[LAK on r2SCAN geometries] amorphous phase of InGaZnO4 (3 K/ps quench), O atom (bonded to 2 Ga and 2 Zn; to 1 In, 2 Ga and 1 Zn without the defect; 3.67 Å from the defect) at interstitial H (charge +1; as a hydroxyl; nearest metals In at 2.6 Å, Zn at 2.6 Å, In at 2.6 Å, Ga at 2.7 Å and Zn at 2.9 Å) (remark: such values missed their lab check; a learned potential made the glass; includes a lasting rearrangement of the glass): oxygen-17 quadrupolar coupling C_Q = 3.49 MHz
[LAK on r2SCAN geometries] amorphous In-Zn oxide (In:Zn = 1:3), O atom (bonded to 4 Zn; 3.37 Å from the defect) at interstitial H (charge +1; as a hydroxyl; nearest metals Zn at 2.5 Å, Zn at 2.5 Å, Zn at 2.6 Å, Zn at 2.6 Å and Zn at 2.6 Å) (remark: such values missed their lab check; a learned potential made the glass; includes a lasting rearrangement of the glass): oxygen-17 quadrupolar coupling C_Q = 4.07 MHz
[LAK on r2SCAN geometries] amorphous indium gallium zinc oxide with an atomic ratio of In:Ga:Zn = 2:2:1, O atom (bonded to 1 Ga and 2 Zn at 1.83 to 1.91 Å), defect-free, quenched sample 6 (remark: such values missed their lab check; a learned potential made the glass): oxygen-17 quadrupolar coupling C_Q = 4.62 MHz
[LAK on r2SCAN geometries] amorphous indium gallium zinc oxide with an atomic ratio of In:Ga:Zn = 3:1:2, O atom (bonded to 1 In, 1 Ga and 2 Zn; 3.12 Å from the defect) at an O vacancy holding two H (charge 0; as two H on metals; the missing O was bonded to 1 In, 1 Ga and 2 Zn; nearest metals Zn at 1.9 Å, Ga at 1.9 Å, Zn at 2.2 Å, In at 2.8 Å and Ga at 3.4 Å) (remark: such values missed their lab check; a learned potential made the glass): oxygen-17 quadrupolar coupling C_Q = -2.63 MHz